Calculated properties

PBEsol gives ferroelectric LiTaO₃ a lowest zone-center optical phonon frequency (negative if imaginary) of 140.5 cm⁻¹.
PET-OMat-S (machine-learned potential) gives Ti₃GaN₄ (Pm3̄m) a lowest zone-center optical phonon frequency (negative if imaginary) of 142.3 cm⁻¹.
rigid-ion Morse (force field) gives BaSrTi2O6 (P4/mmm) a lowest zone-center optical phonon frequency (negative if imaginary) of 113.4 cm⁻¹.
PET-OMAD-S (machine-learned potential) gives In2Ga3ScN6 (P3m1) a lowest zone-center optical phonon frequency (negative if imaginary) of 52.31 cm⁻¹.